First-principles data

crystal, space group, system, method, lattice constant a [Å], lattice constant b [Å], c-axis length [Å], D_calc [g cm⁻³], mean nearest-neighbour distance [Å], minimum distance from Cd to its nearest neighbors [Å]
ordered CdSnP1.5Sb0.5, #5, "biaxial ε∥ = +1.5%, (010) plane", r2SCAN, 13.53, 5.957, 6.214, 5.023, 2.590, 2.585